Simulation summary

- MgSn2O5 [C2/c]: r²SCAN, harmonic lowest optical phonon frequency ω_opt(Γ) in r2SCAN (< 0 if imaginary) 121 1/cm, ω_max(Γ) (r2SCAN, no LO-TO splitting) 725 1/cm, softest cell-doubling zone-boundary phonon in r2SCAN (imaginary frequencies given as negative) 67 1/cm, phonon ω_min (r2SCAN, negative if imaginary, else 0) 0 1/cm, ω_max (r2SCAN) 783 1/cm, r2SCAN phonon frequency averaged over all modes 379 1/cm
- LaIn3S6 [P21/m]: r²SCAN+rVV10, harmonic lowest optical phonon frequency ω_opt(Γ) in r2SCAN (< 0 if imaginary) 46 1/cm, ω_max(Γ) (r2SCAN, no LO-TO splitting) 339 1/cm, softest cell-doubling zone-boundary phonon in r2SCAN (imaginary frequencies given as negative) 28 1/cm, phonon ω_min (r2SCAN, negative if imaginary, else 0) 0 1/cm, ω_max (r2SCAN) 341 1/cm, r2SCAN phonon frequency averaged over all modes 184 1/cm
- Sr2Ga3 [Cmcm]: r²SCAN, harmonic lowest optical phonon frequency ω_opt(Γ) in r2SCAN (< 0 if imaginary) 50 1/cm, ω_max(Γ) (r2SCAN, no LO-TO splitting) 221 1/cm, softest cell-doubling zone-boundary phonon in r2SCAN (imaginary frequencies given as negative) 26 1/cm, phonon ω_min (r2SCAN, negative if imaginary, else 0) 0 1/cm, ω_max (r2SCAN) 222 1/cm, r2SCAN phonon frequency averaged over all modes 115 1/cm
- Ca2Cu6As5 [I4/mmm]: r²SCAN, harmonic lowest optical phonon frequency ω_opt(Γ) in r2SCAN (< 0 if imaginary) -49 1/cm, ω_max(Γ) (r2SCAN, no LO-TO splitting) 223 1/cm, softest cell-doubling zone-boundary phonon in r2SCAN (imaginary frequencies given as negative) -53 1/cm, phonon ω_min (r2SCAN, negative if imaginary, else 0) -53 1/cm, ω_max (r2SCAN) 231 1/cm